crystal & symmetry & theory & average plasma frequency ωp [eV] \\
\hline
monoclinic Ag₆Au₃In & P2₁/m, No. 11 & r2SCAN, from the Fermi surface & 6.39 \\
tetragonal PdPt₄Sb₂ & I4/mcm, No. 140 & r2SCAN+rVV10, from the Fermi surface & 3.39 \\